Calculated properties

AuPd9Zr2 (P4/mmm) / r2SCAN / electrons per atom (filled shells, Zr 4d) 2.7 / band centre from the Fermi level (filled shells, Zr 4d) -3.12 eV / electrons per atom (filled shells, Pd 4d) 9.3 / band centre from the Fermi level (filled shells, Pd 4d) -2.80 eV / electrons per atom (filled shells, Au 5d) 9.7 / band centre from the Fermi level (filled shells, Au 5d) -3.88 eV
InTaP2O12S (Cc) / r2SCAN / electron density of states mass 4.8 m_e / effective density of conduction states at 300 K 2.6e+20 per cm³ / distance to the next conduction band 0.09 eV / hole mass 24 m_e / hole density of states mass 19 m_e / effective density of valence states at 300 K 2e+21 per cm³
SnCuGdTe3 (Cmcm) / r2SCAN+rVV10 / nearest neighbours (Cu–Te) 2.63 Å / nearest neighbours (Gd–Te) 3.06 Å / nearest neighbours (Sn–Te) 3.19 Å
hexagonal PbPt / r2SCAN (remark: metallic, and in good metals electrons carry most of the heat) / bulk over shear modulus 3.18 / longitudinal sound speed 3.19 km/s / transverse sound speed 1.50 km/s / mean sound speed 1.69 km/s / Debye temperature 179 K / minimum lattice thermal conductivity 0.43 W/(m K)